When Ti₄Fe₃Pt [P4/mmm, tetragonal] is calculated with r2SCAN meta-GGA, the calculated band gap including spin-orbit coupling is 0.00 eV. When Ba2PaSbS6 [P4/mmm] is calculated with HSE06 hybrid DFT, the calculated band gap including spin-orbit coupling is 0.00 eV. We ran r2SCAN meta-GGA on Ba₂Pt₃ZnSi₄ [P4̄m2, tetragonal] and found that its calculated band gap including spin-orbit coupling is 0.00 eV. When Ni₉Sn₂Sb [P4/mmm, tetragonal] is calculated with r2SCAN meta-GGA, the calculated band gap including spin-orbit coupling is 0.00 eV.